With DD-PBE0 on HSE06 geometries, we obtain for Al on Zr's site next to F on O's site in monoclinic ZrO2 in P21/c (charge +1, spin 1/2, on the O site with 3 Zr at a mean 2.09 Å, about C1 symmetry, nucleus: O with 1 Al at 1.93 Å and 3 Zr at 2.24 to 2.77 Å, 2.38 Å from the atom with the most spin) (remark: a lower, rearranged state exists) a ¹⁷O hyperfine coupling (Axx + Ayy + Azz)/3 of -32.5 MHz, an anisotropic ¹⁷O hyperfine coupling constant b (A∥ = a + 2b) of -34.2 MHz, a ¹⁷O quadrupole coupling constant of -3.45 MHz and a site spin magnetisation (Voronoi-cell integration) of 0.211 electrons.
Calculations on a bilayer of GaSe-type GaInSe2 (Se-Ga-In-Se from the bottom) on SnSe2 with its upper layer shifted 5/6 of the cell's long diagonal from AbC CaaC stacking (sites lettered from the bottom, anions in capitals, strained to a common lattice, AbC AbbA is at 1/3) with r2SCAN+rVV10 (remark: not checked against measurements) yield an energy relative to AbC AbbA stacking of 52.59 meV per unit cell, a vertical distance between the nearest atomic planes of adjacent layers of 3.609 Å and a potential step (top vacuum minus bottom vacuum) of -227.8 mV.
Calculations on the ligand transfer F* + Al(CH3)2(OCH3) → OCH3* + AlF(CH3)2, which hands OCH3 to a top Zr atom (originally bonded to 6 F) on β-ZrF4(100) (1.54 nm² cell) with r2SCAN+rVV10 yield an oxygen-zirconium distance in the transition-state geometry, for the bond that forms of 1.96 Å, an aluminum-fluorine distance in the transition-state geometry, for the bond that forms of 1.86 Å, an Al-O separation at the saddle point (bond broken in the reaction) of 2.39 Å, a F-Zr separation at the saddle point (bond broken in the reaction) of 2.11 Å and a lower bound on the magnitude of the transition-state imaginary frequency of 90 cm-1.
With r2SCAN+rVV10 + transition-state theory with a kT/h prefactor, we obtain for V_S near the interface of amorphous Al2O3 deposited on monolayer MoS2 (1.5 Å into the monolayer MoS2 from interface 2, total charge +1, reaction: H in the S vacancy → the vacancy + H on a nearby anion) (remark: one path at one site in one model; not checked against measurements) a decadic logarithm of the forward rate constant in 1/s, corrected for zero-point energy, at 125 °C of -7.4, a decadic logarithm of the forward rate constant in 1/s, corrected for zero-point energy, at 400 °C of 1.1, a log10 k_−1 (k_−1 in s⁻¹, reverse step, ZPE-corrected) at 125 °C of -21.1 and a log10 k_−1 (k_−1 in s⁻¹, reverse step, ZPE-corrected) at 400 °C of -7.0.
Calculations on the vapor-phase ligand metathesis of In(C2H5)2(CH3) with Zn(C2H5)2 giving In(C2H5)3 and Zn(C2H5)(CH3) with ωB97X-D3(BJ) yield an internuclear separation of the reacting In–C bond in the first reactant of 2.16 Å, a Mayer bond order of the first reactant's reacting indium–carbon bond of 1.03, a Hirshfeld partial charge on the In atom of the first reactant of 0.58 e, a d(Zn–C) of the reacting bond in the second reactant of 1.96 Å, a Mayer bond order (MBO) of the reactive Zn–C bond in the second reactant of 0.97 and a zinc partial charge in reactant 2 (Hirshfeld scheme) of 0.48 e.
Calculations on the band of the symmetric N-C stretch of CH3 bonded to N (3 modes per cell) at the reacting site after the step Hf-O-H* + Hf(NMe2)4 → Hf-O-Hf(NMe2)3* + HNMe2 (earlier: HfCl4 binds at O-H and loses Cl as HCl, then H2O replaces the grafted group's Cl with OH, releasing HCl (three times)) on alpha-cristobalite SiO2 (101) surface carrying 4.9 × 10¹⁴ single silanols/cm² (1.6 nm² cell) with r2SCAN+rVV10 (remark: not checked against measurements; the product may have lower forms) yield an IR intensity per cell from the dynamic dipole normal to the surface of 130 km/mol.
With HSE, we obtain for a Hf atom (bonded to 5 O at 1.97 to 2.15 Å; 2.3 Å from the defect's centre; 3.0 Å into the amorphous HfO2 from the interface) at an O vacancy (charge +2; 3.2 Å into the amorphous HfO2 from the interface) in a stack of HfO2 on Si(001) (remark: one small model of the interface) a net charge on Hf from ground-state IAO population analysis of 1.59 e.
Calculations on the reaction H2O + Sn(OH)3(NHSnF3) → Sn(OH)3(NH2) + SnF3(OH) in aqueous solution (undissociated molecules at 1 mol/L in pure water, no explicit solvent) with r2SCAN-D4/SMD//B3LYP-D4 (remark: checked against only a few measurements) yield a free energy of reaction ΔGr (T = 25 °C) of -12.0 kJ/mol.
Calculations on an ordered alloy with Ge on 1 of 16 Ru sites in Ru in P63/mmc (neutral Ru15Ge cell of symmetry P-6m2) with r²SCAN yield a mean a-axis lattice parameter in terms of the host cell of 2.708 Å and a mean cell parameter c, normalised to the host cell of 4.267 Å.
Calculations on an unsupported 1.87-nm-thick nanosheet with (110) faces, made of tantalum nitride TaN in No. 225 (12 atomic layers, 300 K, current along [1-10]) with RPBE on rescaled r2SCAN geometries (remark: not checked against measurements) yield a ballistic electrical conductance per unit width with a rigid -0.2 eV shift of the Fermi level of 12.9 G₀/nm, a ballistic electrical conductance per unit width with a rigid -0.1 eV shift of the Fermi level of 13.4 G₀/nm, a ballistic electrical conductance per unit width with a rigid +0.1 eV shift of the Fermi level of 13.2 G₀/nm and a ballistic electrical conductance per unit width with a rigid +0.2 eV shift of the Fermi level of 14.3 G₀/nm.
Calculations on a silver interstitial defect (Ag(i)) in zircon-type ZrSiO4 with r²SCAN (remark: this charge state isn't settled) yield a shortest Ag–O bond length, q = -2 of 2.26 Å.
Calculations on CH3F adsorbed on Si-terminated Mo5Si3(110) with rev-vdW-DF2 (remark: this method missed its lab check on binding energies) yield a harmonic Gibbs free energy of adsorption at 10 Pa and 200 °C of 0.76 eV, a harmonic Gibbs free energy of adsorption at 10 Pa and 300 °C of 0.95 eV and a harmonic Gibbs free energy of adsorption at 10 Pa and 400 °C of 1.13 eV.